Simulation summary

hybrid DFT (HSE06) predicts that a 2D slab of neptunium triiodide has an EA of 3.64 eV.
DFT (r2SCAN) predicts that trigonal Ni4PtRh5 (P3m1) ([0001] axis strained by -3.6%, remaining dimensions unchanged) has a density of states N(E) averaged over approximately E_F ± 0.2 eV of 1.294 states/eV per atom, a spin polarisation in the vicinity of the Fermi level of -7.85 % and a largest local magnetic moment (spin contribution) of 0.939 Bohr magnetons.
PBEsol+DMFT gives cubic PbCoMgLi (F-43m) (lattice fixed to that of LiMgPtPb) a largest persistent d-electron local moment in the paramagnet of 0.633 Bohr magnetons, a largest instantaneous d-shell magnetic moment of 1.453 Bohr magnetons and a quasiparticle mass renormalisation of 1.908.
PET-OMat-S (machine-learned potential) predicts that MAX-phase AlTi2N (uniaxial [0001] strain of -0.8%) has a strain energy E_s of 0.665 meV/atom and a tension-positive uniaxial stress of -1.983 GPa.